Computed values

We ran HSE06 on the complex formed by a missing Ga atom and a S-on-O substitution in monoclinic Ga2O3 (with the Ga site 4-coordinated by O (⟨d⟩ = 1.84 Å) and the O site 3-coordinated by Ga (⟨d⟩ = 1.87 Å), net spin moment 0 μ_B at q = +3, 1 μ_B at q = +2) (remark: it has rearranged away from the named sites; the same atoms are lower as another defect; one charge is never the lowest (negative U); one vibration describes it poorly; from an extrapolated curve; such values missed their lab check) and found that its dimensionless Huang–Rhys coupling constant S for the defect relaxing in charge state +2 from its charge +3 geometry is 69.
We ran HSE06 on the complex formed by a H interstitial defect and a missing Si atom in alpha-quartz SiO2 (space group P3221, trigonal) (total magnetization (μB): 0 for q = -1, 1 for q = -2) (remark: a lower electronic state was found; one charge is never the lowest (negative U); one vibration describes it poorly; such values missed their lab check) and found that its dimensionless Huang–Rhys coupling constant S for the defect relaxing in charge state -1 from its charge -2 geometry is 60, its effective vibrational energy ħΩ of the charge -1 state along the -1/-2 configuration coordinate is 48 meV and its effective vibrational energy ħΩ of the charge -2 state along the -1/-2 configuration coordinate is 30 meV.
When the complex formed by a H interstitial defect and Sn at a substitutional site in diamond (C) (total magnetization (μB): 0 for q = +1, 1 for q = 0) is calculated with r2SCAN (remark: the pair isn't bound at some charges; one vibration describes it poorly; such values missed their lab check), the dimensionless Huang–Rhys coupling constant S for the defect relaxing in charge state +1 from its charge 0 geometry is 12, the effective vibrational energy ħΩ of the charge +1 state along the +1/0 configuration coordinate is 131 meV, the dimensionless Huang–Rhys coupling constant S for the defect relaxing in charge state 0 from its charge +1 geometry is 6.7, the effective vibrational energy ħΩ of the charge 0 state along the +1/0 configuration coordinate is 108 meV and the emission FWHM at 0 K for hole capture in charge state 0 is 0.22 eV.
We ran DD-r2SCAN on the complex formed by a F interstitial defect and a Si-on-Ga substitution in InGaZnO4 (space group P2/m, monoclinic) (cation-ordered structure, total magnetic moment 1 μB for q = +1 and 0 μB for q = 0, metastable configuration at q = 0) (remark: the same atoms are lower as another defect; one vibration describes it poorly; such values missed their lab check) and found that its dimensionless Huang–Rhys coupling constant S for the defect relaxing in charge state +1 from its charge 0 geometry is 59, its effective vibrational energy ħΩ of the charge +1 state along the +1/0 configuration coordinate is 20 meV, its dimensionless Huang–Rhys coupling constant S for the defect relaxing in charge state 0 from its charge +1 geometry is 56, its effective vibrational energy ħΩ of the charge 0 state along the +1/0 configuration coordinate is 33 meV and its spectral width of the emission at T = 0 K (e⁻ capture, initial q = +1) is 0.41 eV.
When the complex formed by a H interstitial defect and a Si-on-Al substitution in sapphire (Al2O3) (total magnetization (μB): 0 for q = +2, 1 for q = +1) is calculated with r2SCAN (remark: it has rearranged away from the named sites; one charge is never the lowest (negative U); the pair isn't bound at some charges; one vibration describes it poorly; such values missed their lab check), the dimensionless Huang–Rhys coupling constant S for the defect relaxing in charge state +2 from its charge +1 geometry is 26, the effective vibrational energy ħΩ of the charge +2 state along the +2/+1 configuration coordinate is 165 meV and the effective vibrational energy ħΩ of the charge +1 state along the +2/+1 configuration coordinate is 74 meV.
When a Cl-on-As substitution in zinc-blende GaAs (total magnetization (μB): 1 for q = +1, 0 for q = 0) is calculated with r2SCAN (remark: one charge is never the lowest (negative U); one vibration describes it poorly; from an extrapolated curve; such values missed their lab check), the dimensionless Huang–Rhys coupling constant S for the defect relaxing in charge state +1 from its charge 0 geometry is 100 and the dimensionless Huang–Rhys coupling constant S for the defect relaxing in charge state 0 from its charge +1 geometry is 36.
We ran DD-r2SCAN on the complex formed by an O-on-C substitution and a N-on-C substitution in 4H-SiC (space group P63mc, hexagonal) (hh configuration (hexagonal C site + hexagonal C site), total magnetic moment 0 μB for q = +3 and 1 μB for q = +2) (remark: the pair isn't bound at some charges; one vibration describes it poorly; such values missed their lab check) and found that its dimensionless Huang–Rhys coupling constant S for the defect relaxing in charge state +3 from its charge +2 geometry is 23, its effective vibrational energy ħΩ of the charge +3 state along the +3/+2 configuration coordinate is 49 meV, its dimensionless Huang–Rhys coupling constant S for the defect relaxing in charge state +2 from its charge +3 geometry is 11, its effective vibrational energy ħΩ of the charge +2 state along the +3/+2 configuration coordinate is 47 meV and its emission FWHM at 0 K for hole capture in charge state +2 is 0.40 eV.
We ran HISS on a N-on-O substitution in rhombohedral LaAlO3 (net magnetization 0 μB (q = +3), 1 μB (q = +2), metastable geometry for q = +3) (remark: a lower electronic state was found; one charge is never the lowest (negative U); one vibration describes it poorly; such values missed their lab check) and found that its dimensionless Huang–Rhys coupling constant S for the defect relaxing in charge state +3 from its charge +2 geometry is 31, its effective vibrational energy ħΩ of the charge +3 state along the +3/+2 configuration coordinate is 58 meV and its effective vibrational energy ħΩ of the charge +2 state along the +3/+2 configuration coordinate is 36 meV.
We ran HSE06 on a C-on-O substitution in wurtzite ZnO (net magnetization 0 μB (q = +6), 1 μB (q = +5), metastable geometry for q = +6) (remark: one charge is never the lowest (negative U); an unsure charge correction; one vibration describes it poorly; from an extrapolated curve; such values missed their lab check) and found that its dimensionless Huang–Rhys coupling constant S for the defect relaxing in charge state +5 from its charge +6 geometry is 65.
When the complex formed by a Si-on-Hf substitution and a Si-on-Hf substitution in monoclinic HfO2 (space group P21/c, monoclinic) (total magnetization (μB): 0 for q = 0, 1 for q = -1) is calculated with HSE06 (remark: one charge is never the lowest (negative U); one vibration describes it poorly; from an extrapolated curve; such values missed their lab check), the dimensionless Huang–Rhys coupling constant S for the defect relaxing in charge state -1 from its charge 0 geometry is 76.
When the complex formed by a Hf-on-Si substitution and a Ge-on-Si substitution in β-Si3N4 (space group P63/m, hexagonal) (net magnetization 1 μB (q = -1), 0 μB (q = -2), metastable geometry for q = -1) is calculated with HSE06 (remark: it has rearranged away from the named sites; one charge is never the lowest (negative U); one vibration describes it poorly; such values missed their lab check), the dimensionless Huang–Rhys coupling constant S for the defect relaxing in charge state -1 from its charge -2 geometry is 59, the effective vibrational energy ħΩ of the charge -1 state along the -1/-2 configuration coordinate is 22 meV, the dimensionless Huang–Rhys coupling constant S for the defect relaxing in charge state -2 from its charge -1 geometry is 67, the effective vibrational energy ħΩ of the charge -2 state along the -1/-2 configuration coordinate is 18 meV, the spectral width of the emission at T = 0 K (e⁻ capture, initial q = -1) is 0.40 eV and the emission FWHM at 0 K for hole capture in charge state -2 is 0.40 eV.
When Ge on Si's site next to interstitial Si in diamond cubic Si (space group Fd-3m) (net spin 1 μB at charge +1 and 0 μB at charge 0, in a metastable form at charge 0) is calculated with HSE06 (remark: one charge is never the lowest (negative U); it has rearranged away from the named sites; one vibration describes it poorly; such values missed their lab check), the dimensionless Huang–Rhys coupling constant S for the defect relaxing in charge state +1 from its charge 0 geometry is 18, the effective vibrational energy ħΩ of the charge +1 state along the +1/0 configuration coordinate is 19 meV, the dimensionless Huang–Rhys coupling constant S for the defect relaxing in charge state 0 from its charge +1 geometry is 17, the effective vibrational energy ħΩ of the charge 0 state along the +1/0 configuration coordinate is 12 meV and the spectral width of the emission at T = 0 K (e⁻ capture, initial q = +1) is 0.09 eV.